LDA+SOC gives NaLuTe2 (R-3m) (remark: doubtful: it includes the strain energy of another functional's geometry) an E_form of -1.2 eV per atom.

vdW-DF3-opt1 gives GaIrSrTi (No. 216) an E_form of -0.2 eV per atom.

r²SCAN gives CsBiS2 (R3m) an E_form of -0.9 eV per atom.

HSE predicts that Zn4SeTe3 (Pmm2) has an E_form of -0.7 eV per atom.

GGA-PBEsol predicts that CoRu2 (No. 194) has an E_form of 0.3 eV per atom.

r²SCAN gives Ba2CN2Br2 (C2/m) an E_form of -1.7 eV per atom.

DFT-LDA predicts that ZnPS3 (C2/m) has an E_form of -0.6 eV per atom.

r²SCAN gives Al3As2LiSe2 (No. 115) an E_form of -0.9 eV per atom.

r²SCAN gives Ag2LaInSi (I4mm) an E_form of -0.4 eV per atom.

revTPSS predicts that MoS2Se6W3 (No. 25) (remark: doubtful: it includes the strain energy of another functional's geometry) has an E_form of -0.7 eV per atom.

MS-B86bl predicts that L21 InPd2Zr has an E_form of -0.8 eV per atom.

HSE predicts that MoRu5 (No. 189) has an E_form of 0.0 eV per atom.

GGA-PBEsol predicts that CaO6Pb2Te (No. 12) has an E_form of -1.6 eV per atom.

GGA-PBEsol predicts that Pb7Si (No. 215) has an E_form of 0.4 eV per atom.

GGA-PBEsol predicts that Hf3Ru2Cu (P4/mmm) has an E_form of -0.5 eV per atom.

GGA-PBEsol predicts that Al3PtSi2Y3 (No. 189) has an E_form of -0.9 eV per atom.

HSE predicts that Fe3Ga12Ru (No. 38) has an E_form of -0.1 eV per atom.

r²SCAN predicts that KGa2F7 (Cmmm) has an E_form of -2.9 eV per atom.

RPA@PBEsol gives MoFe2Al (Fm-3m) (remark: not the ground state; doubtful: it includes the strain energy of another functional's geometry) an E_form of -0.1 eV per atom.

GGA-PBEsol predicts that A15 GeTa3 has an E_form of -0.2 eV per atom.

PET-OMAD-S (machine-learned potential) gives Cs2AlCl5 (I4mm) an E_form of -1.9 eV per atom.

DFT-LDA gives GeW2 (No. 164) an E_form of 0.3 eV per atom.

HSE gives FeLuO3 (No. 167) (remark: doubtful: it includes the strain energy of another functional's geometry) an E_form of -2.6 eV per atom.

optB88-vdW predicts that GaInNa2S4 (No. 82) (remark: doubtful: it includes the strain energy of another functional's geometry) has an E_form of -1.1 eV per atom.